| Compound | Space group | Case | Theory | Remark | ²⁹Si isotropic hyperfine coupling constant [MHz] | Anisotropic ²⁹Si hyperfine constant b (A∥ = a + 2b) [MHz] |
|---|---|---|---|---|---|---|
| diamond cubic silicon | - | interstitial vanadium atom complexed with substitutional Au, charge +1, spin 1/2, about C2v symmetry, nucleus: Si with 4 Si at 2.33 to 2.42 Å and 1 V at 2.47 Å, 2.47 Å from the atom with the most spin, mean of 2 alike | HSE06 | the ground state is unsure; may be spin-contaminated; rough, as it's sensitive to the k-mesh; the isotropic part lacks core polarization | 48.2 | 1.55 |
| 4H-silicon carbide | - | substitutional vanadium impurity at the Si site complexed with a substitutional As impurity at the Si site, 4H polytype, charge 0, spin 1, on the hexagonal site of Si and the quasi-cubic site of Si, about Cs symmetry, nucleus: Si with 4 C at 1.83 to 1.91 Å, 3.1 Å from the atom with the most spin, mean of 2 alike | HSE06 | the isotropic part lacks core polarization | -13.7 | -0.92 |
| quartz (silicon dioxide) | P3<sub>2</sub>21 | O self-interstitial complexed with a substitutional Hf impurity at the Si site (O<sub>i</sub>–Hf<sub>Si</sub>), charge +2, spin 1, about C1 symmetry, nucleus: Si with 4 O at 1.56 to 1.90 Å, 2.73 Å from the atom with the most spin | r2SCAN on HSE06 geometries | the isotropic part lacks core polarization | -14.0 | -2.78 |